Compound; Symmetry; Case; Method; Result
ordered Ba₁.₅Sr₀.₅VO₄; Amm2; -; DFT (r2SCAN); magnetic moment 0.14 μB per atom
TaWIr₃Co₃ intermetallic; Amm2; -; DFT (PBEsol); "density of electronic states g(E) within roughly 0.4 eV on either side of the Fermi level 0.717 states/eV per atom; maximum local spin moment 0.000 Bohr magnetons"
GaSO₃H; P1̄; -; DFT (r2SCAN); formation energy -1.15 eV per atom
Cd3S2Te; Imm2; (010) surface, 19.3 Å film; DFT (r2SCAN); surface energy σ 0.46 J/m²